Computed values

Formula  Symmetry  System  Functional  Remark  Calculated band gap [eV]
RuRhPt2Al4  P4mm  (110) facet, t_film = 4.3 Å  PBEsol  -  0.00
Mg4VO5  I4/m  (001) facet, t_film = 4.2 Å  N12-SX  not the ground state  1.27
Ti5NiGa4  P4/mmm  -  r2SCAN+rVV10  -  0.00
KCrS2  P-3m1  -  HSEsol  -  2.29